Calculated properties

We ran DFT-r2SCAN on Mo3Li4O11 in C2 and found that its net magnetization is 0.00 Bohr magnetons per atom. We ran DFT-PBE on Ta5W2Os2 in C2/m and found that its volume is 16.8 Å³/atom. When FeZrSi in Pnma (without spin polarization) is calculated with DFT-r2SCAN, the volume is 14.7 Å³/atom. When W2Ti3O11Cl2 in P2_1 is calculated with DFT-r2SCAN, the volume is 14.9 Å³/atom.